Q: What does r2SCAN+D3(BJ) give for Sc6GaN7 (space group C2/m)?
A: The calculated max. energy gap near EF is 0.616 eV and the calculated HOMO-LUMO gap is 0.616 eV.

Task: estimate the HSE06 result for BaSr5O6 (space group C2/m).
Answer: calculated max. energy gap near EF 4.448 eV and calculated HOMO-LUMO gap 4.448 eV

Q: What does HSE06 give for Cd3Zn3STe5 (space group P1)?
A: The calculated max. energy gap near EF is 1.522 eV and the calculated HOMO-LUMO gap is 1.522 eV.

Task: estimate the LDA result for a neutral missing Cs atom (10-fold site) in Cs3PdH5 (space group P4/mbm) (36-atom supercell) (remark: doubtful: the moment doesn't fit the electron count, so bands are partly filled on this k-mesh).
Answer: calculated max. energy gap near EF 2.343 eV and calculated HOMO-LUMO gap 0.000 eV